With r2SCAN+rVV10 with HSE06 band edges, we obtain for a hexagonal Mg(10-11) contact to monoclinic HfS3(001) (remark: this method failed a lab check: a barrier's change between two metals on one substrate) an electron injection barrier of 0.03 eV and a hole injection barrier of 1.91 eV.
Calculations on a cubic V3Ge(111)/hexagonal MoSe2(0001) junction with r2SCAN+rVV10 (remark: this method failed a lab check: work of separation) yield a work of separation per unit area of 1.33 J m⁻².